{"compound": "sublimation 1/2 In2(C6H12NO)2(Me)4(s) → InC8H18NO(g) (C6H12NO has SMILES CC([O-])=NC(C)(C)C)", "system": "molecular crystal, space group P-1, hypothetical packing copied from the Al analogue", "method": "PBE0-D4//rev-vdW-DF2", "remark": "the same calculation in rev-vdW-DF2 missed its lab check on differences between like compounds", "static energy of sublimation ΔE_sub, phonons and molecular vibrations excluded [kJ/mol]": 97.6, "enthalpy of sublimation at 298 K [kJ/mol]": 91.9}